α-aluminum(III) oxide in R-3c, rhombohedral, Ga(Al), charge state -2, Ga relaxed off-center
functional: DFT (r2SCAN)
d(Ga–O) for the 3 closest O neighboring Ga or its starting site: 2.11 Å
longitudinal force constant between Ga and each of the 3 nearest O atoms neighboring it or its starting site: 3.8 eV/Å²
gallium–oxygen separation for the 4th to 6th nearest O atoms in the combined coordination environment of Ga and its original site: 2.50 Å
Ga–O stretching force constant for the 4th to 6th nearest O among the neighbors of Ga and of its initial site: 0.5 eV/Å²